DFT results

With transition-state theory on PBEsol with r2SCAN+rVV10's prefactor, we obtain for an isolated Zr adatom at a close-packed step edge of Ir(100) (remark: the same calculation in r2SCAN+rVV10 missed its lab check on barriers) a hopping rate per path along the step edge, at its foot, at 25 °C of 13 s⁻¹, a hopping rate per path along the step edge, at its foot, at 100 °C of 2600 s⁻¹, a hopping rate per path along the step edge, at its foot, at 250 °C of 1.1e+06 s⁻¹ and a hopping rate per path along the step edge, at its foot, at 400 °C of 3.1e+07 s⁻¹.
Calculations on a single Ti atom adsorbed at an A-type, square-microfaceted step of Ag(111) with transition-state theory on PBEsol with r2SCAN+rVV10's prefactor (remark: the same calculation in r2SCAN+rVV10 missed its lab check on barriers; the adatom is metastable, as it's lower once it enters or rearranges the surface) yield a hopping rate per path along the step edge, at its foot, at 25 °C of 6.3e+06 s⁻¹, a hopping rate per path along the step edge, at its foot, at 100 °C of 8.9e+07 s⁻¹, a hopping rate per path along the step edge, at its foot, at 250 °C of 1.8e+09 s⁻¹ and a hopping rate per path along the step edge, at its foot, at 400 °C of 9.7e+09 s⁻¹.
Calculations on Pd/Pd(111), single adatom at a B-type step with transition-state theory on PBEsol (remark: the same calculation in r2SCAN+rVV10 missed its lab check on barriers; the program warned about an electronic state) yield a hopping rate per path along the step edge, at its foot, at 25 °C of 5100 s⁻¹, a hopping rate per path along the step edge, at its foot, at 100 °C of 270000 s⁻¹, a hopping rate per path along the step edge, at its foot, at 250 °C of 2.6e+07 s⁻¹ and a hopping rate per path along the step edge, at its foot, at 400 °C of 3.2e+08 s⁻¹.
With transition-state theory on r2SCAN+rVV10 with PBEsol's prefactor, we obtain for a single Au atom adsorbed at an A-type, square-microfaceted step of Pt(111) (remark: this method missed its lab check on barriers; the slab's magnetism may be an artefact) a hopping rate per path along the step edge, at its foot, at 25 °C of 7200 s⁻¹, a hopping rate per path along the step edge, at its foot, at 100 °C of 380000 s⁻¹, a hopping rate per path along the step edge, at its foot, at 250 °C of 3.6e+07 s⁻¹ and a hopping rate per path along the step edge, at its foot, at 400 °C of 4.4e+08 s⁻¹.